BaLa2Ga2As4 in No. 7
functional: DFT (r2SCAN)
mass density: 5.65 g/cc
energy above the convex hull of competing phases: 17 meV/atom
cohesive energy (E_coh): 4.26 eV/atom

Ba3Fe4Pd2As6 in No. 139
functional: DFT (r2SCAN)
mass density: 6.55 g/cc
energy above the convex hull of competing phases: 38 meV/atom
cohesive energy (E_coh): 4.05 eV/atom
density of states at the Fermi level: 0.38 per eV per atom

In(NH3)F3 in No. 161
functional: DFT (r2SCAN)
mass density: 4.33 g/cc
cohesive energy (E_coh): 3.73 eV/atom

Fe3MoO6 in No. 206
functional: r2SCAN+U
mass density: 5.48 g/cc
energy above the convex hull of competing phases: 28 meV/atom

Au2SnO4 in No. 10
functional: r2SCAN+rVV10
mass density: 7.86 g/cc
energy above the convex hull of competing phases: 151 meV/atom
cohesive energy (E_coh): 3.98 eV/atom
density of states at the Fermi level: 0.19 per eV per atom

MgZrSe3 in No. 12
functional: r2SCAN+rVV10
mass density: 4.83 g/cc
energy above the convex hull of competing phases: 42 meV/atom
cohesive energy (E_coh): 4.67 eV/atom

Ba2SmMgN3 in C2/m
functional: DFT (r2SCAN)
mass density: 5.58 g/cc
energy above the convex hull of competing phases: 73 meV/atom

NiSc2Se5 in No. 12
functional: r2SCAN+rVV10
mass density: 4.80 g/cc
energy above the convex hull of competing phases: 171 meV/atom
cohesive energy (E_coh): 4.55 eV/atom
density of states at the Fermi level: 0.06 per eV per atom

RhPd2 in No. 129
functional: DFT (r2SCAN)
mass density: 12.04 g/cc
energy above the convex hull of competing phases: 30 meV/atom
cohesive energy (E_coh): 4.52 eV/atom
density of states at the Fermi level: 1.62 per eV per atom

TiNbSn2 in No. 25
functional: DFT (r2SCAN)
mass density: 7.70 g/cc
energy above the convex hull of competing phases: 43 meV/atom
cohesive energy (E_coh): 4.64 eV/atom
density of states at the Fermi level: 0.44 per eV per atom

MgCoMnAlO6 in No. 148
functional: DFT (r2SCAN)
mass density: 4.86 g/cc
energy above the convex hull of competing phases: 51 meV/atom
cohesive energy (E_coh): 5.37 eV/atom

MgVO2 in No. 12
functional: r2SCAN+U
mass density: 4.59 g/cc
energy above the convex hull of competing phases: 8 meV/atom